DFT-PBEsol gives the (010) surface of Ga4AlPAs4 (Cm) (7.9 Å film) an electron affinity of 4.15 eV.
DFT-PBE gives a (110) slab of anatase titanium(IV) oxide (4.0-Å-thick slab) an electron affinity of 4.17 eV. Measurements on TiO2 (anatase, I41/amd) find an electron affinity of 4.1 eV (conduction band minimum relative to vacuum).
DFT-PBE predicts that a (100) slab of hafnium titanate (Pmn2_1) (3.9-Å-thick slab) has an electron affinity of 3.41 eV.
PBE0@PBE predicts that a (100) slab of AgLiS (Cmcm) (6.8-Å-thick slab) has an electron affinity of 2.34 eV.
TPSS gives a (010) slab of germanium(IV) selenide (Fdd2) (15.7-Å-thick slab) an electron affinity of 4.35 eV.
DFT-PBE gives a (11-20) slab of AlInPSb (R3m) (4.3-Å-thick slab) an electron affinity of 3.71 eV.
optB88-vdW gives the (11-20) surface of delafossite CuGaO2 (R-3m) (4.5 Å film) an electron affinity of 4.42 eV.
WC gives a (101) slab of hafnium dioxide (P4_2/nmc) (11.7-Å-thick slab) an electron affinity of 2.65 eV. Experimentally, HfO2 (phase not stated) has an electron affinity of 2.7 eV.
HSE06@PBE gives a (110) slab of chalcopyrite As2BeSi (7.5-Å-thick slab) an electron affinity of 4.42 eV.
DFT-PBE gives the (110) surface of GeSiO4 (I41md) (6.5 Å film) an electron affinity of 5.45 eV.
DFT-PBE gives a (010) slab of HfO4Sn (Cmmm) (13.8-Å-thick slab) an electron affinity of 5.59 eV.
DFT (LDA) predicts that a (010) slab of Cd5SeTe4 (R3m) (4.5-Å-thick slab) has an electron affinity of 3.75 eV.